Calculated properties

Q: What does AM05 give for monoclinic PtRuTa2(001) surface (space group No. 12) (9.7 Å film)?
A: The workfunction is 3.9 eV.